DFT results

Al2Sc (Fd-3m, cubic), (V_Sc–O_i) defect complex; PBEsol (remark: not checked against measurements); formation energy relative to the most stable O site in the extreme Al-rich limit, where a native defect has zero formation energy 0.86 eV; formation energy relative to the most stable O site in the extreme Sc-rich limit, where a native defect has zero formation energy 2.77 eV; defect formation energy relative to the lowest-energy O site, with chemical potentials halfway between their extremes 1.81 eV
NH3 adsorbate on Rh(211) precovered with ethylcyclopentadienyl at an areal density of 1.7 nm⁻², 1.78 nm² of surface per periodic cell; RPBE//rev-vdW-DF2 (remark: the same calculation in rev-vdW-DF2 missed its lab check on clean surfaces); adsorption energy, with more negative values meaning stronger binding -0.43 eV
a free-standing (001) film of 6 cation layers cut from tetragonal (P42/nmc) Hf0.5Zr0.5O2, indexed on a 3.6 × 3.6 × 5.2 Å cell, Hf and Zr in alternate planes, with 4 H2O taken up on each face per 26 Å² cell; r2SCAN+rVV10 (remark: not checked against measurements; it may have no barrier to the lower form; some molecules are loosely bound and turn easily; sensitive to the arrangement of H; only metastable); mean Bader charge of H2O bound to no cations (at the face with the lower vacuum level) 0.00 e; avg. bond length of H2O bound to 2 cations (lower-E_vac face) 2.44 Å; average Bader charge q(H2O) at sites with 2 nearest-neighbour cations on the face of lower vacuum level -0.02 e
aqueous conversion of [Pd(SO4)2(H2O)2]²⁻ (square planar, singlet, ligand bound by 2 sulfuryl O) to [Pd(SO4)2(H2O)]²⁻ (square planar, singlet, ligand bound by 3 sulfuryl O), balanced by liquid water; ligand, in any protonation state: sulfate; ωB97M-V/SMD//B3LYP-D4 with no outer waters (remark: not checked against measurements); Gibbs energy change under standard-state conditions at 25 °C -3.2 kJ/mol
interstitial O near the interface of amorphous HfO2 on amorphous InGa3Zn2O8, 0.4 Å into the amorphous InGa3Zn2O8 from interface 2, bonded to 1 Ga + 1 Hf + 1 O at charge 0, bonded to 1 Ga + 2 Hf + 1 Zn at charge -2, Fermi level at the VBM of amorphous InGa3Zn2O8, against O2 molecules; HISS (remark: one site in one model; not checked against measurements); formation energy, charge state 0 0.51 eV; formation energy, charge state -1 3.41 eV; formation energy, charge state -2 5.51 eV
otherwise clean GaN(10-10), reaction CH3* + H* → CH4(g) (recombinative desorption) at two top atoms that face each other across a trough (Ga-CH3 and N-H), 1.32 nm² cell; rev-vdW-DF2//r2SCAN+rVV10 (remark: r2SCAN+rVV10 missed its lab check on barriers); activation energy E_a 1.45 eV; reverse activation energy from the adsorbed products 0.67 eV
monoclinic Ga2O3, point defect Ta_Ga, Ga site in a shell of 6 O, mean radius 2.00 Å, charge states +2 and +1 with net moments of 0 μB and 1 μB respectively; r2SCAN (remark: one charge would lose its carrier to a band); ΔQ (+2/+1) 1.75 amu^½ Å; maximum ionic displacement between the +2 and +1 charge states 0.13 Å
reaction CH3OH* → CH3* + OH* on Mo(321) precovered with 1.2 PhEt per nm², 1.67 nm² cell, PhEt: ethylbenzene; harmonic transition-state theory on r2SCAN+rVV10//rev-vdW-DF2 (remark: the same calculation in rev-vdW-DF2 missed its lab check on clean surfaces' barriers; any barrier to entering the layer is left out); log10(s_r) at 300 °C, with s_r the reactive sticking coefficient without blocking by the layer -1.1
WO2Cl2 on Si-terminated tetragonal WSi2(112) in the presence of preadsorbed tungsten (18.5 × 10¹⁴ atoms/cm²), 1.24 nm² of surface per periodic cell; optB88-vdW//rev-vdW-DF2 (remark: the same calculation in rev-vdW-DF2 missed its lab check on clean surfaces; the surface itself rearranges; an adsorbed state may be short-lived; it may split as it lands; the layer is metastable); adsorption energy, with more negative values meaning stronger binding -7.83 eV
interstitial H near SiO2 on Si-strained Si0.5Ge0.5(001), 8.6 Å from interface 1 on the Si0.5Ge0.5 side, q = +1: bonded to 1 Ge and 1 Si, q = -1: bonded to 1 Si; r2SCAN (remark: one site in one model; includes a wider rearrangement of the stack; the same calculation in HSE06 missed its lab check); energy of the +1/-1 transition level relative to the valence-band edge of Si0.5Ge0.5 0.06 eV
zincite (ZnO), (Sn_Zn–Cu_Zn) defect complex, charge +2, spin 1/2, about C1 symmetry, nucleus: O with 1 Cu at 1.91 Å and 3 Zn at 1.97 to 2.00 Å, 1.91 Å from the atom with the most spin; r2SCAN on HSE06 geometries (remark: in a test radical the isotropic part was over 25% off the all-electron value); isotropic part of the ¹⁷O hyperfine tensor -40.9 MHz; anisotropic ¹⁷O hyperfine coupling constant b (A∥ = a + 2b) -20.1 MHz
reaction SiCl* → Cl* + Si* on Si-terminated NbSi2(10-12) precovered with 3.9 N per nm², 1.53 nm² of surface per periodic cell; harmonic transition-state theory on r2SCAN+rVV10//rev-vdW-DF2 (remark: the same calculation in rev-vdW-DF2 missed its lab check on clean surfaces' barriers; the surface itself rearranges; the layer has a lower arrangement that the search missed; the search may have missed a lower arrangement of the layer); log10(k_f/s⁻¹) at 200 °C 6.1; log10(k_f/s⁻¹) at 300 °C 7.2; log10(k_f/s⁻¹) at 400 °C 8.0
amorphous In-Zn mixed oxide with a molar In-to-Zn ratio of 1:3, O atom (bonded to 2 In and 2 Zn at 1.97 to 2.25 Å), sample 7, generated by quenching, no defect introduced; LAK on r2SCAN geometries (remark: such values missed their lab check; a learned potential made the glass); ¹⁷O quadrupole coupling constant (C_Q) 1.48 MHz
rutile SnO2 (P42/mnm, tetragonal), (Zn_Sn–Sb_Sn) defect complex, charge +1, spin 1, about C1 symmetry, nucleus: Zn with 5 O at 1.95 to 2.22 Å, part of the defect, 2.29 Å from the atom with the most spin; DD-PBE0 on HSE06 geometries; C_Q(⁶⁷Zn) 17.8 MHz; net spin within the atom's Voronoi cell -0.003 electrons
polar orthorhombic ZrO2 (space group Pca2_1) with 6.25% of the cations replaced by Mg and 12.5% by Ta, fully relaxed (zero stress), one Zr26Ta4Mg2O64 SQS realization, single ferroelectric domain, Voigt axes 1 ∥ long lattice vector and 3 ∥ P counted from fluorite; LDA (remark: not checked against measurements); stiffness matrix element C44 81 GPa; stiffness matrix element C55 85 GPa; stiffness matrix element C66 122 GPa
an O vacancy with added NH near the interface of orthorhombic Hf0.5Zr0.5O2(100) on amorphous Al2O3, 0.7 Å into the amorphous Al2O3 from interface 1; HISS (remark: one site in one model; shallow levels aren't counted); stable charge state with the Fermi level at the VBM of orthorhombic Hf0.5Zr0.5O2 2 e; q_stable at E_F = E_CBM of orthorhombic Hf0.5Zr0.5O2 0.00 e
α-cristobalite SiO2(101) slab bearing 4.9 single silanols (≡Si-OH) per square nanometer of surface, band of the O-H stretch of OH bonded to Si (mixed with the O-H stretch of weakly hydrogen-bonded OH bonded to Si; one mode per cell) at the reacting site after the step O-SiMe3* + AlMe3 → O-AlMe2* + SiMe4 (earlier: SiMe3(NMe2) binds at O-H and loses NMe2 as HNMe2), cell covering 1.6 square nanometres; rev-vdW-DF2 (remark: such values missed their lab check in r2SCAN+rVV10; the product may have lower forms); harmonic wavenumber 3654 cm-1
freestanding (100)-oriented Hf0.5Zr0.5O2 thin film 6 cation layers thick, cut from the ferroelectric orthorhombic Pca2_1 phase, polar axis c, alternating Hf and Zr cation planes, 1×2 surface supercell, unpassivated, 1 Ba_Hf + 1 V_O per 51 Å² cell, dopants in the middle layers; r2SCAN+rVV10 (remark: not checked against measurements); mean Ba ECoN 6.9; average Ba–ligand distance in the first coordination shell 2.604 Å; ⟨q_Bader⟩ of Ba 1.53 e; min. V_O–Ba spacing 1.60 Å; average change in host bond vectors far from the dopant sites 0.06 Å
a-SiOCN (11 at.% H, Si40O40N18C10H14 supercell), reaction Si-C + H2S → Si-SH + H-C of one molecule with one Si-C bond, minimum over the sampled bonds of this type; PBE0-D3(BJ) on r2SCAN+rVV10 geometries (remark: the same calculation in r2SCAN+rVV10 missed its lab check on reaction energies; the glass is a bond-switching model; includes a lasting rearrangement of the glass); overall reaction energy from the free gas molecule and guest-free glass to the product (negative if downhill) -2.70 eV
H-terminated Ge(001)-(2×1) except at the reaction site, reaction F* + H* → HF(g) (recombinative desorption) at neighbouring atoms of two dimers in one row (Ge-F and Ge-H), cell cross-section 2.56 nm² parallel to the surface; HSE06-D3(BJ)//r2SCAN+rVV10 (remark: not checked against measurements); energy change of reaction, final state = separated products 1.89 eV; reaction energy with products still adsorbed 1.55 eV; desorption energy of the gaseous product 0.35 eV
amorphous phase of In-Ga-Zn-O with 2:1:3 cation stoichiometry, Zn atom (bonded to 4 O; to 5 O without the defect; 2.36 Å from the defect) at an O vacancy holding one H (charge -1; as H on metal; the missing O was bonded to 3 In and 1 Zn; nearest metals In at 2.0 Å, Zn at 2.4 Å, In at 2.4 Å, In at 2.5 Å and Zn at 2.9 Å); HSE06 on r2SCAN geometries (remark: such values missed their lab check; a learned potential made the glass; metals trap two of the electrons, and in HSE06 such forms are almost never as stable as charge +1; includes a lasting rearrangement of the glass); zinc-67 quadrupolar coupling C_Q -29.3 MHz
amorphous Ga-Zn mixed oxide with a molar Ga-to-Zn ratio of 5:1, H atom (neighbours Zn at 1.71 Å (which has 4 O), Ga at 1.74 Å (4 O); nearest O at 2.37 and 2.50 Å) at interstitial H (charge -1; as H on metal; nearest metals Zn at 1.7 Å, Ga at 1.7 Å, Zn at 2.5 Å, Ga at 2.9 Å and Ga at 3.1 Å); HSE06 on r2SCAN geometries (remark: such values missed their lab check, which had only other elements; a learned potential made the glass; usually not the lowest form at this charge; the sign means little, as η is near 1); ²H NMR quadrupolar coupling parameter C_Q 0.045 MHz; quadrupolar asymmetry parameter η_Q 0.91
amorphous In-Ga oxide (In:Ga = 3:1), O atom (bonded to 2 In and 1 Ga; 3.12 Å from the defect) at an O vacancy (charge 0; the missing O was bonded to 2 In and 1 Ga; nearest metals In at 1.6 Å, Ga at 1.6 Å, In at 2.3 Å, In at 3.2 Å and Ga at 3.5 Å); r2SCAN (remark: such values missed their lab check; a learned potential made the glass); ¹⁷O quadrupole coupling constant (C_Q) 3.28 MHz; quadrupolar asymmetry parameter η_Q 0.78
amorphous Ga-Zn oxide (Ga:Zn = 2:1), Zn atom (bonded to 4 O; 3.86 Å from the defect) at an O vacancy (charge +2; the missing O was bonded to 3 Ga; nearest metals Ga at 2.0 Å, Ga at 2.5 Å, Ga at 3.1 Å, Ga at 3.5 Å and Ga at 3.5 Å); HSE06 on r2SCAN geometries (remark: such values missed their lab check; a learned potential made the glass); zinc-67 quadrupolar coupling C_Q 13.1 MHz
substitutional F on the O site in amorphous In-Ga-O (In:Ga = 1:2), parent site O, CN = 3: Ga (1.84 Å), In (2.11 Å), In (2.19 Å); HSE06 (relaxed in HSE06) (remark: a learned potential made the glass; not checked against measurements; one site in one model); Fermi level, counted upwards from the conduction band minimum, at which the ion takes two electrons and parts into a neutral O vacancy and a distant ion (charge +1) 0.26 eV
TiO(CH3CH(CH3)O)(a) → TiO(a) + CH3CH(CH3)O(a) on mixed N/Ti-terminated TiN (100); r2SCAN+rVV10//rev-vdW-DF2 (remark: the same calculation in rev-vdW-DF2 missed its lab check); activation energy (E_a) relative to the adsorbed reactant state 1.96 eV
amorphous phase of In-Ga-Zn-O with 4:2:3 cation stoichiometry, Ga atom (bonded to 4 O; 3.98 Å from the defect) at an O vacancy with one H 3.7 Å away (charge -1; as H on metal; the missing O was bonded to 1 In, 1 Ga and 2 Zn; the metals nearest to the vacant site are Zn at 1.6 Å, In at 2.0 Å, In at 2.2 Å, Zn at 2.3 Å and Ga at 3.0 Å); HSE06 on r2SCAN geometries (remark: such values missed their lab check; a learned potential made the glass; it may ionize in a larger cell; metals trap two of the electrons, and in HSE06 such forms are almost never as stable as charge +1); ⁷¹Ga quadrupole coupling C_Q (eQV_zz/h) -14.7 MHz
bare CoSi2(111), ending in a Si-Co-Si trilayer, ordered monolayer of the phosphonic acid C4H11O3P (R-PO(OH)2 → RPO3H* + ½ H2, R = butyl); BEEF-vdW on rev-vdW-DF2 geometries (remark: this kind of calculation missed its lab check; at one density or more, a packing that reacted further is lower, so the layer may not last; at one density or more, a proton has passed between the heads, so the equation gives their average form; at one density or more, includes a rearrangement of the surface); surface coverage giving the lowest energy per molecule, out of 3.28 and 4.1 4.10 molecules/nm²
zinc-blende ZnSe, point defect N_Se, charge -1, defect conc. 1E20 cm-3, w/o free-carrier scattering; PBEsol (partly with r2SCAN force constants) + T-matrix and Boltzmann transport (remark: the same calculation in r2SCAN missed its lab check on dopants that give free carriers; the defect's scattering is probably a little low); average defect scattering rate of 0.5 THz phonons from the force-constant difference alone 0.020 ns⁻¹; average defect scattering rate of 1 THz phonons from the force-constant difference alone 0.57 ns⁻¹; average defect scattering rate of 1.5 THz phonons from the force-constant difference alone 6.8 ns⁻¹; average defect scattering rate of 2 THz phonons from the force-constant difference alone 44 ns⁻¹; average defect scattering rate of 3 THz phonons from the force-constant difference alone 100 ns⁻¹
reaction Si2H6* → 2 SiH3* on Ru(10-15) precovered with 2.4 Me-amd per nm², 1.69 nm² cell, Me-amd: N,N'-dimethylacetamidinate; harmonic transition-state theory on RPBE//rev-vdW-DF2 (remark: an adsorbate has partly split; an adsorbed state may be short-lived; it may split as it lands; the barrier may be far too high, as the path may not begin at the reactant's lowest pose; only an estimate, as no saddle converged); log10(k_f/s⁻¹) at 200 °C 8.7; log10(k_f/s⁻¹) at 300 °C 9.4; log10(k_f/s⁻¹) at 400 °C 9.9
monoclinic HfO2(010) between Mo(110) electrodes with 5.6 more O per nm², Hf atom (bonded to 7 O at 1.98 to 2.31 Å; bonded to the added O; 2.7 Å into the monoclinic HfO2(010) from the electrode's outer plane) at interstitial O (1.5 Å outside the electrode's outer plane) in a stack; LAK ΔSCF on r2SCAN geometries (remark: atoms' shifts narrowly missed their lab check; one small model of the interface; the oxide's binding energies are probably too high); Hf 4f core-level shift relative to the free HfF4 molecule (solid BE from E_F, molecular BE from E_vac) -8.91 eV
amorphous In-Zn mixed oxide with a molar In-to-Zn ratio of 1:1, O vacancy holding one H (charge 0; with one electron trapped on metals); r2SCAN (remark: not checked against measurements; a learned potential made the glass; such forms are almost never the stable ones; some sites may ionize in a larger cell; some sites have a separate and much higher structure than the next lower charge's); average overall EPR linewidth (standard deviation) from In, Ga and H hyperfine interactions for 6 sites 287.8 mT; standard deviation σ of the entire electron paramagnetic resonance spectrum due to indium, gallium and hydrogen hyperfine splittings, smallest of 6 sites 4.8 mT; maximum standard deviation of the full EPR spectrum due to In, Ga and H hyperfine coupling among 6 sites 726.1 mT; 1σ variation in the total rms hyperfine broadening of the ESR spectrum by In, Ga and H nuclei over 6 sites 238.8 mT